* 4H-silicon carbide, Ge–O complex (Ge_Si–O_C), ground-state configuration in each charge state: DFT-HSE06 (remark: not checked against measurements) lowest eigenvalue of the elastic dipole tensor in charge state +1, with the Fermi level at the VBM (positive for lattice expansion) -1.5 eV, P2 (principal elastic dipole components ordered P1 ≤ P2 ≤ P3, positive = expansive), q = +1, EF = E_VBM 3.1 eV, largest eigenvalue of the defect force-dipole tensor at charge +1, with the Fermi level at the valence band edge (positive when the defect expands the lattice) 14.2 eV